With PBEsol + dilute-defect thermodynamics, we obtain for Hf2Si (I4/mcm) (0.2 at.% Si-rich) (remark: the same calculation in r2SCAN missed its lab check on diffusion in compounds) an effective activation energy at 300 °C of diffusion by the Hf vacancy, formation plus migration (in the basal plane) of 4.97 eV. Calculations on HfSi (Pnma) (0.2 at.% excess Si) with r2SCAN + dilute-defect thermodynamics (remark: this method missed its lab check on diffusion in compounds; a lower path may exist) yield an effective activation energy at 300 °C of diffusion by the Hf vacancy, formation plus migration (along c) of 4.62 eV, an effective activation energy at 300 °C of diffusion by the Si antisite-vacancy pair, formation plus migration (along c) of 3.34 eV, an effective activation energy at 300 °C of diffusion by the divacancy, formation plus migration (along c) of 6.10 eV and an effective activation energy at 300 °C of diffusion by the Hf interstitial, formation plus migration (along c) of 11.52 eV. Calculations on HfSi2 (Cmcm) (0.2 at.% Si-rich) with r2SCAN + dilute-defect thermodynamics (remark: this method missed its lab check on diffusion in compounds; a lower path may exist) yield an effective activation energy at 300 °C of diffusion by the Hf vacancy, formation plus migration (along c) of 5.54 eV, an effective activation energy at 300 °C of diffusion by the Si antisite-vacancy pair, formation plus migration (along c) of 4.37 eV, an effective activation energy at 300 °C of diffusion by the divacancy, formation plus migration (along c) of 3.56 eV and an effective activation energy at 300 °C of diffusion by the Hf interstitial, formation plus migration (along c) of 8.26 eV.